Simulation summary

We ran r²SCAN on VRu2Ga (space group #221) and found that its ρ is 9.982 g/cm³, its average nearest-neighbour interatomic distance is 2.573 Å and its lattice parameter a is 5.989 Å.